| Crystal | System | Theory | Remark | (+/0) charge transition level below the CBM [eV] | (0/-) charge transition level below the CBM [eV] | (+/-) charge transition level above the VBM [eV] | (+/0) charge transition level above the VBM [eV] | (0/-) charge transition level above the VBM [eV] |
|---|---|---|---|---|---|---|---|---|
| nitrogen substituting for oxygen in amorphous InGaZnO₄ with a low density of 4.75 g/cm³ | at an O site originally bonded to Ga at 1.84 Å, Ga at 2.02 Å, In at 2.25 Å, Zn at 2.35 Å | HSE06 (relaxed in HSE06) | a learned potential made the glass; not checked against measurements, and a related check on crystals missed; one site in one model | 0.89 | 1.01 | 1.69 | 1.75 | 1.63 |